compound  symmetry  case  method  result
BaLa$_2$PdO$_5$  P4/mbm, tetragonal  -  DFT-r2SCAN  centroid of the Ba-projected phonon DOS 82 1/cm; centroid of the La-projected phonon DOS 141 1/cm; centroid of the Pd-projected phonon DOS 204 1/cm; centroid of the O-projected phonon DOS 348 1/cm
CuMnPdO$_4$  Imma, orthorhombic  -  PBEsol+U  high-frequency dielectric constant 18.9; phonon contribution to the static permittivity 3.82; refr. index 4.34; birefringence 0.840; optical reflectivity at photon energies below E$_g$ 0.391; high-frequency polarizability α$_∞$ 15.6 Å³ per formula unit
Mg$_3$BN$_3$  P4/mmm, tetragonal  absolute temperature 600 K  DFT-r2SCAN  frequency below which phonons contribute 50% of κ$_L$ 157 1/cm; frequency below which phonons contribute 90% of κ$_L$ 353 1/cm
YAuGe  P6$_3$mc, hexagonal  holes  HSE06 with spin–orbit coupling  S at carrier concentration 1e+18 cm⁻³ and T = 600 K -25 μV K⁻¹; S at carrier concentration 1e+19 cm⁻³ and T = 600 K -23 μV K⁻¹; S at carrier concentration 1e+20 cm⁻³ and T = 600 K -6 μV K⁻¹